Compound & Symmetry & Case & Theory & Remark & Result \\
\hline
Mg$_{2}$GeSi$_{2}$O$_{8}$ & C2/m, no. 12 & - & MS1 & doubtful & hole mass (harmonic mean over directions) 6.221 m_e \\
AlGaTe$_{3}$ & Cc, no. 9 & - & DFT-r2SCAN & - & hole mass (harmonic mean over directions) 0.357 m_e \\
HfSe$_{2}$ & C2/m, no. 12 & - & rVV10 & - & hole mass (harmonic mean over directions) 0.309 m_e; shear modulus (Hill average) 18.33 GPa; Young's modulus (Hill average) 46.88 GPa; Poisson's ratio (Hill average) 0.279 \\
YZnPS & R-3m & sheet, 1 layer & DFT (LDA) & - & hole mass (harmonic mean over directions) 0.200 m_e \\